| Crystal | Symmetry | Functional | Remark | Energy of mixing from ZrC and TaC in the Fm-3m structure [meV/atom] |
|---|---|---|---|---|
| Zr3TaC4 | Pm-3m | DFT (PBE) | doubtful | -17.17 |
| tetragonal ZrTaC2 | P4/mmm | WC | doubtful: it includes the strain energy of another functional's geometry | -5.313 |